{"formula": "Ba2(CN2)BrCl", "sg": "Cm", "xc": "r²SCAN+rVV10", "bulk modulus [GPa]": 39}
{"formula": "trigonal Dy2O2S", "sg": "P-3m1", "xc": "r2SCAN", "bulk modulus [GPa]": 132}
{"formula": "rhombohedral SrCa2V2O8", "sg": "R-3", "xc": "r2SCAN", "bulk modulus [GPa]": 99}
{"formula": "WPt5Cu2", "sg": "I4/mmm", "xc": "r2SCAN", "bulk modulus [GPa]": 244}
{"formula": "tetragonal ScNiCuSi2", "sg": "I-4m2", "xc": "r2SCAN", "bulk modulus [GPa]": 145}
{"formula": "tetragonal Ta2FePdSn2", "sg": "I-42d", "xc": "r2SCAN", "bulk modulus [GPa]": 171}
{"formula": "hexagonal ScTe", "sg": "P-6m2", "xc": "r²SCAN+rVV10", "bulk modulus [GPa]": 68}
{"formula": "WSe2", "sg": "P63mc", "xc": "r²SCAN+rVV10", "bulk modulus [GPa]": 50, "experimental value": "WSe2 (P63/mmc): bulk modulus 72 GPa"}
{"formula": "orthorhombic YbMgPd", "sg": "Pnma", "xc": "r2SCAN", "bulk modulus [GPa]": 64}
{"formula": "hP16-WB3", "sg": "P63/mmc", "xc": "r2SCAN", "bulk modulus [GPa]": 299}
{"formula": "monoclinic Zr4Al2S", "sg": "C2/m", "xc": "r2SCAN", "bulk modulus [GPa]": 119}
{"formula": "cubic TeSe", "sg": "Fm-3m", "xc": "r²SCAN+rVV10", "bulk modulus [GPa]": 68}
{"formula": "hexagonal LiPrSn", "sg": "P63mc", "xc": "r2SCAN", "bulk modulus [GPa]": 51}
{"formula": "cubic MgCoRuSn", "sg": "F-43m", "xc": "r2SCAN", "bulk modulus [GPa]": 136}
{"formula": "tetragonal Y2AgZn4Al3", "sg": "P-4m2", "xc": "r2SCAN", "bulk modulus [GPa]": 85}
{"formula": "cubic Nd3Ga", "sg": "Pm-3m", "xc": "r2SCAN", "bulk modulus [GPa]": 46}
{"formula": "hexagonal La3ZnGaSe7", "sg": "P63", "xc": "r²SCAN+rVV10", "bulk modulus [GPa]": 53}
{"formula": "tetragonal FeCoPd2P2", "sg": "P-4m2", "xc": "r2SCAN", "bulk modulus [GPa]": 192}
{"formula": "C11H11BrN2O2S", "sg": "P-1", "xc": "r²SCAN+rVV10", "bulk modulus [GPa]": 12}
{"formula": "triclinic Rb2B4O7", "sg": "P-1", "xc": "r2SCAN", "bulk modulus [GPa]": 49}
{"formula": "orthorhombic SrLaAu3", "sg": "Cmcm", "xc": "r2SCAN", "bulk modulus [GPa]": 61}
{"formula": "In2Sn2S5", "sg": "C2/m", "xc": "r²SCAN+rVV10", "bulk modulus [GPa]": 37}
{"formula": "rhombohedral Ba2NH", "sg": "R-3m", "xc": "r2SCAN", "bulk modulus [GPa]": 35}
{"formula": "monoclinic TaCo2B", "sg": "P21/c", "xc": "r2SCAN", "bulk modulus [GPa]": 267}